First-principles data

Task: estimate the rev-vdW-DF2 result for the dissociation of adsorbed CH₃C(O)CH₂O into adsorbed CH₂C(O)CH₂O and H on Cu(111) (remark: not checked against measurements).
Answer: reaction energy (each species adsorbed separately) 0.48 eV

Q: What does ωB97M-V//r2SCAN+rVV10 give for the reaction O-MoOCl3* + H → O-MoOCl2* + HCl (ligand's removal by a hydrogen atom; following O-H* + MoOCl4 → O-MoOCl3* + HCl; the grafted Mo is bonded to one O of the surface) on low-cristobalite SiO₂(101) with 4.9 single silanol groups per square nanometre (1.63 nm² cell) (remark: not checked against measurements)?
A: The reaction energy (from the separated reactants to the separated products) is -2.75 eV.

Task: estimate the ωB97M-V//r2SCAN+rVV10 result for the reaction Mo(MeCp)(CO)2(NO) → Mo(CO)2(NO)* + MeCp* (opening one of the surface's Si-Si bonds; Mo(MeCp)(CO)2(NO) = dicarbonyl(methylcyclopentadienyl)(nitrosyl)molybdenum) on dimerized Si(100)-(2×1) surface saturated with one H atom per dimer atom (1.18 nm² cell) (remark: not checked against measurements).
Answer: reaction energy (from the separated reactants to the adsorbed products) 1.74 eV

Task: estimate the rev-vdW-DF2//r2SCAN+rVV10 result for the etch step (*N)2SiF2 + CF4(g) → (*N)SiF3 + *N(CF3) (CF4 breaking the Si-N back bond; once the site has reacted with 1 HF) on amorphous Si3N4 with 4.3 F and 4.3 NH per nm² (at the Si that starts bonded to F at 1.58, F at 1.58, N at 1.72 and N at 1.74 Å, whose 1.72 Å bond breaks, 1.16 nm² cell) (remark: not checked against measurements; its edge-sharing tetrahedra may be unusually reactive; one patch of a glass that a learned potential made; one site of one small amorphous model; the surface is metastable, as it has a lower form).
Answer: reaction energy (from the separated reactants to the product) -0.77 eV